Calculations on Ag1 Au1 Cu2 Si4 Sr2 [C222] with HSE12s yield a polycrystalline longitudinal sound velocity of 4.857 km s⁻¹, a shear sound speed (polycrystalline) of 2.820 km s⁻¹ and a θD^el of 349.6 K.
Calculations on Nb2Ni2SiGe [Imma] with GGA-PBEsol yield a polycrystalline longitudinal sound velocity of 6.462 km s⁻¹, a shear sound speed (polycrystalline) of 3.448 km s⁻¹ and a θD^el of 479.5 K.